ZB InP / r2SCAN / net magnetic moment μ 0.00 Bohr magnetons per atom
GeAs2Se4 (space group R-3m) / vdW-DF-cx / net magnetic moment μ 0.00 Bohr magnetons per atom
HgZn2S3 (space group Fdd2) / r2SCAN+rVV10 / net magnetic moment μ 0.00 Bohr magnetons per atom
Ti2Al4C5 (space group R-3m) / r2SCAN / net magnetic moment μ 0.00 Bohr magnetons per atom
CaInIO6 (space group P-31c) / r2SCAN / net magnetic moment μ 0.00 Bohr magnetons per atom
La2NiGa (space group P21/m) / r2SCAN / net magnetic moment μ 0.00 Bohr magnetons per atom
Sc3Zr4N8 (space group P-1) / r2SCAN / net magnetic moment μ 0.00 Bohr magnetons per atom
HAs3O6 (space group P21/c) / HSE06 / net magnetic moment μ 0.00 Bohr magnetons per atom
MgZrNi4 (space group F-43m) / r2SCAN / net magnetic moment μ 0.00 Bohr magnetons per atom
V3GeC (space group Cmcm) / r2SCAN / net magnetic moment μ 0.00 Bohr magnetons per atom
Zr3TaFe8 (space group P3m1) / r2SCAN / net magnetic moment μ 1.27 Bohr magnetons per atom
Sn3SiO5 (space group Cc) / r2SCAN / net magnetic moment μ 0.00 Bohr magnetons per atom